Simulation summary

- Ca3Pd2Au2Ge4 in Immm, orthorhombic: r²SCAN principal EFG component V_zz at the Pd site 4.15 ×10²¹ V/m², asymmetry parameter of the electric field gradient at Pd 0.01, Pd NQCC (absolute value) 66.2 MHz, position of the highest-frequency peak in the palladium NQR spectrum 19.9 MHz
- MoMnAlC in P-3m1, trigonal: r²SCAN Mo 4d contribution to N(E_F) in states per eV per Mo atom 0.62, Mn 3d contribution to N(E_F) in states per eV per Mn atom 0.54, Al 3p contribution to N(E_F) in states per eV per Al atom 0.082, C 2p contribution to N(E_F) in states per eV per C atom 0.071
- RuSb in Pnma: r²SCAN Sb NQCC (absolute value) 156 MHz, position of the highest-frequency peak in the antimony NQR spectrum 42.5 MHz
- Nb5Ni4P4 in I4/m, tetragonal: r²SCAN mean interband ε″ (800–2500 nm) 42
- PrCo2As2 in I4/mmm, tetragonal: r²SCAN formation energy from the elements -0.7 eV per atom
- HgCdS2 in Pmn21: r2SCAN+rVV10 elastic tensor component C44 12.1 GPa, elastic tensor component C55 12.5 GPa, elastic tensor component C66 13.7 GPa
- lithium uranyl phosphate in P-1, triclinic: r2SCAN shifted to the HSE06 gap refractive index in the long-wavelength limit 1.71, high-frequency dielectric constant ε_∞ 2.92, refractive index at 589 nm 1.74, birefringence Δn at long wavelengths 0.064, 589 nm birefringence 0.063, ν_d 34
- La3Pd2Sn2 in Pbcm: r²SCAN mean Bader atomic volume of lanthanum 24.9 Å3, mean Bader atomic volume of palladium 24.3 Å3, mean Bader atomic volume of tin 31.4 Å3
- Na2NpMoO6 in P2_1/c, monoclinic: HSE calculated energy band gap 1.7 eV
- Sr4Cu3Al in Pmm2, orthorhombic: r²SCAN elastic tensor component C11 50.2 GPa, elastic tensor component C12 24.2 GPa, elastic tensor component C13 22.4 GPa, elastic tensor component C22 37.1 GPa, elastic tensor component C23 25.7 GPa, elastic tensor component C33 29.2 GPa
- Cs4Ge(P2S6)2 in C2/c, monoclinic: HSE calculated minimum direct energy gap 3.22 eV, calculated fundamental gap including spin–orbit effects 3.19 eV [experiment: Cs4Ge(P2S6)2 (monoclinic): band gap 3.1 eV]
- Sc4GaSbO in Cmcm, orthorhombic: r²SCAN per-atom electron population of the occupied Sb(5s) states 1.5, normalized first moment of the occupied Sb 5s projected density of states about E_F -10.49 eV, per-atom electron population of the occupied Sb(5p) states 4.0, normalized first moment of the occupied Sb 5p projected density of states about E_F -3.64 eV, per-atom electron population of the occupied O(2p) states 4.9, normalized first moment of the occupied O 2p projected density of states about E_F -6.86 eV
- PdAg8 in I4/mmm: r²SCAN volume-normalized absorption cross section of a small nanosphere in water (400–700 nm) 38 μm²/μm³, volume-normalized absorption cross section of a small nanosphere in water (700–1350 nm) 1.1 μm²/μm³
- Sc3RuRh2Al3 in P-62m, hexagonal: r²SCAN per-atom electron population of the occupied Sc(3d) states 1.8, normalized first moment of the occupied Sc 3d projected density of states about E_F -2.19 eV, per-atom electron population of the occupied Ru(4d) states 7.7, normalized first moment of the occupied Ru 4d projected density of states about E_F -2.44 eV, per-atom electron population of the occupied Rh(4d) states 8.4, normalized first moment of the occupied Rh 4d projected density of states about E_F -2.68 eV
- C17H13BrN4O2S in P-1, triclinic: r2SCAN+rVV10 atomic volume 10 Å^3/atom
- AlAm3O6 in Cmc21: r2SCAN shifted to the HSE06 gap photon energy hν at the 1 per micron onset of direct absorption 2.77 eV, calculated absorption onset energy minus bandgap 0.14 eV, photon energy hν at the 10 per micron onset of direct absorption 2.87 eV, direct contribution to the absorption coefficient at 589 nm 0.00 per μm, η_max of an ideal 0.5 μm thick solar cell (direct transitions only) 7.0 %
- BiCuP2Se6 in R-3, rhombohedral: r2SCAN+rVV10 shifted to the HSE06 gap calculated absorption onset energy minus bandgap 0.29 eV, photon energy hν at the 10 per micron onset of direct absorption 2.59 eV, direct contribution to the absorption coefficient at 589 nm 0.00 per μm, η_max of an ideal 0.5 μm thick solar cell (direct transitions only) 15.2 %
- CaMgGa3 in I-4m2, tetragonal: r²SCAN G 41.8 GPa, E-modulus 100 GPa, Poisson's ratio ν 0.20, crystallographic density D_x 4.40 g cm⁻³, bulk modulus 55.6 GPa, universal anisotropy index A^U 0.13
- Ba4BiTe2 in I4_1/amd, tetragonal: r2SCAN+rVV10 magnetic moment per atom 0.1 μB/atom
- Ta3Sn in Pm-3n: r²SCAN volume-normalized absorption cross section of a small nanosphere in water (400–700 nm) 12 μm²/μm³, volume-normalized absorption cross section of a small nanosphere in water (700–1350 nm) 4.5 μm²/μm³
- K2FeCl2F2 in C2/m, monoclinic: r2SCAN+U effective density of states in the valence band at 300 K 2.3e+21 cm^-3, energy separation to the next valence band of the same spin 1.85 eV, energy spacing ΔE between the α- and β-spin valence-band tops 0.89 eV
- BaSc2Bi2 in I4/mmm, tetragonal: r2SCAN+rVV10 wavelength of the dip in reflectivity 500 nm, reflectivity at the bottom of the spectral dip 32 %
- Hf2MnCo6 in Fmmm: r²SCAN bulk elastic modulus 170 GPa
- La2NiInO6 in P21/c: r2SCAN+U per-atom electron population of the occupied In(5s) states 0.5, In 5s-band center vs. VBM (occupied states) -5.70 eV, per-atom electron population of the occupied In(5p) states 0.6, In 5p-band center vs. VBM (occupied states) -3.72 eV, per-atom electron population of the occupied O(2p) states 4.9, O 2p-band center vs. VBM (occupied states) -2.48 eV
- C6H18N2O6S2Zn in C2/c, monoclinic: r2SCAN+rVV10 electron density-of-states effective mass 5.1 mₑ, effective density of states for electrons at T = 300 K 2.9e+20 cm^-3, gap to the next-higher conduction band 0.00 eV, valence-band hole effective mass 31 mₑ, m*_DOS,h 16 mₑ, effective density of states in the valence band at 300 K 1.6e+21 cm^-3
- Cs2PtBr4Cl2 in I4/mmm, tetragonal: r2SCAN+rVV10 atomic volume 32 Å^3/atom
- WMnRh6 in P4/mmm, tetragonal: r²SCAN intensity reflection coefficient at 450 nm 68 %, intensity reflection coefficient at 550 nm 70 %, intensity reflection coefficient at 633 nm 68 %, intensity reflection coefficient at 650 nm 67 %
- FrNa2SbS4 in I-42m: r2SCAN+rVV10 per-atom electron population of the occupied Sb(5s) states 1.3, Sb 5s-band center vs. VBM (occupied states) -10.14 eV, per-atom electron population of the occupied Sb(5p) states 2.5, per-atom electron population of the occupied S(3p) states 4.9, S 3p-band center vs. VBM (occupied states) -1.16 eV
- Na3Li3MnCl8 in R-3m, rhombohedral: HSE calculated energy band gap 5.6 eV
- NaTlOsBr6 in P-31c, trigonal: r2SCAN+rVV10 magnetic moment per atom 0.0 μB/atom
- PdZn2 in Cmcm: r²SCAN shortest Pd–Zn distance 2.63 angstrom, shortest Zn–Zn distance 2.63 angstrom
- Hf2FeCo3 in R-3m, rhombohedral: r²SCAN density of states at the Fermi level with spin-orbit coupling 0.61 per eV per atom, E_coh with spin-orbit coupling 5.37 eV per atom